[r²SCAN] Hf2Ti2C3N (R-3m), neutral V_Ti, cell size N_atoms = 32: mean outward relaxation of the nearest neighbours around the defect = 0.106 Å, maximum displacement of a host atom from its unrelaxed position = 0.140 Å
[PBEsol] SrNiAl2 intermetallic (R3m), Ag_Ni, 12.5% Ag substitution: N(E) within ~0.4 eV of EF = 0.586 states/eV per atom
[r²SCAN] Au4In7Bi intermetallic (P-43m): N(E) within ~0.4 eV of EF = 0.326 states/eV per atom
[r²SCAN] AuCu2NiSn2 intermetallic (C2/m): lattice constant a = 13.49 Å, b-axis lattice constant = 3.844 Å, length of lattice vector c = 7.835 Å, ρ = 10.54 g/cm3, mean nearest-neighbor separation = 2.563 Å, interaxial angle β in the conventional cell = 105.9 °